formula; symmetry; case; theory; remark; surface energy per unit area [J/m²]
hafnium zirconium nitride Hf₂ZrN₂; R3m; (11-20) surface plane, 11.2 Å film; vdW-DF-cx; doubtful: it includes the strain energy of another functional's geometry; 2.72
BaIrRhB2; I-4m2; (100) surface, 5.8 Å film; SevenNet-l3i5 (machine-learned potential); -; 1.32
lanthanum vanadium nitride La₃V₂N₆; I4/mmm; (101) surface plane, 7.6 Å film; PET-MAD-S 1.6 (machine-learned potential); -; 1.23
zirconium cobalt silicide ZrCoSi; P2₁/m; (010) surface plane, 7.5 Å film; HSE; doubtful: it includes the strain energy of another functional's geometry; 2.58
tin sulfide SnS; P4/nmm; (100) surface plane, 10.4 Å film; GGA-PBEsol; -; 0.35
magnesium tin zinc oxide MgSnZn₂O₄; Cm; (010) surface plane, 8.4 Å film; LDA; doubtful: it includes the strain energy of another functional's geometry; 0.69
cesium potassium mercury antimonide Cs₂K₂HgSb₂; R-3m; (11-20) surface plane, 9.1 Å film; PET-OMAD-S (machine-learned potential); -; 0.19
gadolinium phosphide GdP; Fm-3m; (110) surface plane, 10.0 Å film; PBEsol+SOC; -; 1.57